crystal	symmetry	system	theory	remark	result
IGZO	P2/m, No. 10	point defect Os_Ga, Ga and Zn ordered in rows, charge +2, spin 1/2, about Cs symmetry, nucleus: In with 6 O at 2.13 to 2.26 Å, 3.68 Å from the atom with the most spin, mean of 2 alike	HSE06	the sign means little, as η is near 1	indium-115 quadrupole coupling constant eQV_zz/h 157 MHz; asymmetry of the EFG tensor 0.98
bixbyite indium oxide	Ia-3, No. 206	nearest-neighbor Ge_In–N_O pair, charge +1, spin 1/2, on the In site with 6 O at a mean 2.18 Å, about C1 symmetry, nucleus: In with 5 O at 2.10 to 2.26 Å and 1 N at 2.50 Å, 2.5 Å from the atom with the most spin	HSE06	this charge is never the stable one	indium-115 quadrupole coupling constant eQV_zz/h -181 MHz; asymmetry of the EFG tensor 0.44; net unpaired spin inside the atomic Voronoi polyhedron 0.012 electrons; net s-electron spin within the atom's projector augmented-wave sphere -0.007 electrons; net p-electron spin within the atom's projector augmented-wave sphere 0.002 electrons; d contribution to the site's PAW-sphere spin magnetisation 0.012 electrons